First-principles data

At the r2SCAN + SOC level, holes in Sr2SnTe2S2 in P2_1/m (remark: The undoped crystal's own electrons and holes change the coefficient by 10 μV/K or more up to 10¹⁸ per cm³ at 600 K and up to 10¹⁹ at 900 K, and the second set's often at heavier doping and lower temperature too. Those values, of which some even have their sign reversed, hang on the gap, and on giving electrons and holes the same relaxation time. r2SCAN usually makes a gap too narrow. HSE06 gives these bands a gap of 0.87 eV) shows a Seebeck coefficient at 300 K (doping 1e+18 per cm³) of 410 μV/K, a Seebeck coefficient at 300 K (doping 1e+19 per cm³) of 221 μV/K, a Seebeck coefficient at 300 K (doping 1e+20 per cm³) of 81 μV/K and a Seebeck coefficient at 300 K (doping 1e+21 per cm³) of 16 μV/K.
According to r2SCAN+U, MgMn2(PO4)2 in P-1 has a rms displacement at 298 K (Mg, a) of 0.081 Å, a rms displacement at 298 K (Mg, b) of 0.091 Å, a rms displacement at 298 K (Mg, c) of 0.112 Å, a rms displacement at 298 K (Mn, a) of 0.099 Å, a rms displacement at 298 K (Mn, b) of 0.089 Å and a rms displacement at 298 K (Mn, c) of 0.079 Å.